Computed values

[PBEsol ΔSCF on r2SCAN+rVV10 geometries] pristine tungsten (110) substrate, surface W atom (bonded to 10 W, and to C of the adsorbate; level with the adsorbate-free surface's top heavy atom; one of 2 alike) beside intact adsorbed PhSH, surface concentration Γ = 0.88 nm⁻² (remark: its lab check passed, but had no case like this; at best metastable, as a reacted form is lower): core-level W 4f7/2 binding energy (from the Fermi level, calibrated to one measured line) = 31.21 eV, core-level W 4f7/2 binding-energy shift (relative to the substrate's own line) = -0.18 eV